Calculated properties

## AgPN2 (I-42d), O on N's site
the study of a defect in HSE06 (with r2SCAN's lattice and size correction) results
EC − ED for O (HSE06): 0.97 eV
HSE06 defect acceptor level above the VBM: 2.39 eV
HSE06 depth of the defect's deepest level from the nearer band edge: 0.97 eV